* Ni-Pt compound Ni₅Pt₂ [C2/c]: r²SCAN density of states at the Fermi level with spin-orbit coupling 1.08 per eV per atom, cohesive energy with SOC 4.77 eV atom⁻¹
* Y₄Sb₂PS [P2/m]: r2SCAN+rVV10 ε2 at 3 eV excluding the intraband (Drude) term 11, ε2 at 5 eV excluding the intraband (Drude) term 8.1